At the HSEsol level, rhombohedral CaAlSbS (R3m) shows a calculated minimum direct band gap of 2.151 eV.

According to HSE12, a two-dimensional structure of Pb₂SeTe has a calculated minimum direct band gap of 1.527 eV.

At the WC level, hexagonal SiP₂O₇ (P6₃/m) (biaxially strained by +2% in the (0001) plane) shows a calculated band gap Eg of 5.88 eV.

At the PBEsol level, orthorhombic NiAgCuAl (Pmmm) (+3% equibiaxial strain in (001), other strain components zero) shows a DOS near EF (about ±0.2 eV) of 0.453 states/eV per atom, an avg. Fermi velocity vF of 5.657 10⁵ m/s, an energy relative to the unstrained structure of 22.91 meV per atom and a direction-averaged in-plane stress σip (positive for tension) of 8.825 GPa.